Ag4Rh in I4/m
functional: DFT-PBEsol
atomic volume: 15.9 Å³/atom

BaFKS in P4/nmm
functional: DFT-r2SCAN
remark: without LO-TO splitting
highest optical phonon frequency at Γ: 301 cm-1

CsF5K4 in C2/m
functional: DFT (LDA)
remark: doubtful: it includes the strain energy of another functional's geometry
formation energy per atom: -2.88 eV/atom

BaPdZn2 in R-3m, on the lattice of BaCuZn2
functional: HISS+SOC
DOS within ~0.2 eV of EF: 0.532 states/eV per atom
⟨vF⟩: 5.724 10⁵ m/s

CsIn4I5 in I4/m
functional: RS-DDH
calculated smallest direct gap: 2.887 eV

Cd3HgSTe3 in P3m1
functional: r²SCAN+rVV10
atomic volume: 32.1 Å³/atom

TiTa2Nb3 in P4/mmm, +3% uniaxial strain along [110]
functional: DFT-r2SCAN
remark: without LO-TO splitting
highest optical phonon frequency at Γ: 214 cm-1

AlInS3 in Cc
functional: PET-OMat-S+D3(BJ) (machine-learned potential)
atomic volume: 26.2 Å³/atom

AuPdTi4 in Cmmm
functional: DFT-HSE06
atomic volume: 16.4 Å³/atom

AuCd in R-3m, on the lattice of AuAg
functional: SCAN+rVV10
DOS within ~0.2 eV of EF: 0.266 states/eV per atom
⟨vF⟩: 12.67 10⁵ m/s

Mn2O8Sr3 in R-3m
functional: PBEsol+U
largest single-site spin moment (m_max): 1.847 μB

half-Heusler magnesium silver antimonide
functional: r²SCAN-L
DOS within ~0.4 eV of EF: 0.138 states/eV per atom

F4O4P3Sb in P1
functional: vdW-DF3-opt1
calculated smallest direct gap: 3.424 eV

HfNiCuIn in F-43m, -1% biaxial strain in the (001) plane
functional: PET-OMat-S (machine-learned potential)
atomic volume: 15.7 Å³/atom

Sr2Na2NiO2Se2 in I4/mmm
functional: DFT-PBEsol
bulk modulus B: 63 GPa

Au2MgMo in P4/mmm
functional: PET-OMat-S (machine-learned potential)
formation energy per atom: -0.09 eV/atom

BaMgPH in P63mc
functional: PET-OMAD-S+D3(BJ) (machine-learned potential)
remark: without LO-TO splitting
highest optical phonon frequency at Γ: 1148 cm-1

AlGaSc in Cmcm
functional: DFT-PBEsol
longitudinal sound speed in the polycrystalline material: 6.085 km s⁻¹
transverse wave speed cT in a polycrystalline solid: 3.550 km s⁻¹
ΘD (elastic): 448.8 K

elemental sulfur (S) in P3221
functional: mBJ
calculated band-gap energy: 3.13 eV
lab value: S (native sulfur, Fddd): band gap 2.6 eV (approximate)

Ba4MgTe5 in R-3m
functional: DFT-HSE06
calculated smallest direct gap: 2.587 eV
reciprocal of the direction-averaged inverse hole effective mass: 0.490 m_0
Hill-averaged shear modulus GH: 14.84 GPa
VRH-averaged elastic modulus E: 38.70 GPa
C11: 46.77 GPa
C12: 26.19 GPa

Ag2InBiCl6 in R3
functional: DFT-HSE06
calculated smallest direct gap: 3.775 eV

BaCaCuAl in R3m
functional: DFT-HSE06
calculated band-gap energy: 0.00 eV

D03 triiron silicide, -2.4% uniaxial strain along [001], other dimensions held
functional: DFT-r2SCAN
lowest optical-branch frequency at the BZ center (negative for an imaginary mode): 253.4 cm-1

Al2As2GaP in I-4m2, +2% uniaxial strain along [001]
functional: DFT-HSE06
calculated smallest direct gap: 2.258 eV